crystal	symmetry	case	method	remark	surface energy γ [J/m2]
(11-20) Pb4HfTi3O12 surface	R3m, #160	-	r²SCAN	-	1.6
(11-20) ZrZn3 surface	P6_3/mmc, #194	-	r²SCAN	-	1.4
(100) PtSbAs surface	Pnma, #62	-	LDA	perhaps lowered by a distortion	0.9
(001) Ti4CuAu3 surface	P4mm, #99	-	r²SCAN	-	1.5
(01-11) Co3Ni2BeGe3 surface	P3m1, #156	-	r²SCAN	-	1.3
(110) LiBiO2(OH)2 surface	C2/c, #15	-	r2SCAN+D4	-	0.5
(011) Ac3BC2N surface	Cmcm, #63	-	r²SCAN	perhaps lowered by a distortion	0.7
Ir3Sb3Te8	Cmcm	(010) surface	r²SCAN	-	0.0